Calculations on Si-site Ga near the a-SiO2/a-InGaZnO4 interface (5.7 Å into the amorphous SiO2 from interface 1, at a site bonded to 4 O) with TASK (remark: one site in one model; one charge is only metastable; involves a charge at which the stack's own anions bond to each other; the same calculation in HSE06 missed its lab check) yield an ε(+1/0) − E_VBM, a-InGaZnO4 of -1.42 eV.
With HISS, we obtain for a vacant O site with 2 neighboring Hf exchanged for 2 La near the boundary between an amorphous HfO2 film and the underlying amorphous InGaZnO4 (5.7 Å into the amorphous HfO2 from interface 1) (remark: one site in one model; involves a charge at which the stack's own anions bond to each other; the same calculation in HSE06 missed its lab check) an ε(+2/0) − E_VBM, a-InGaZnO4 of 2.42 eV.
With r2SCAN meta-GGA, we obtain for O-site C near the a-Al2O3/a-InGaZnO4 interface (1.2 Å into the amorphous InGaZnO4 from interface 1) (remark: one site in one model; one charge is only metastable; a nearby site is lower; a lower state of another sort isn't counted; includes a wider rearrangement of the stack; an unsure charge correction; its depth differs with its charge; the same calculation in HSE06 missed its lab check) an ε(+6/+5) − E_VBM, a-InGaZnO4 of 3.38 eV.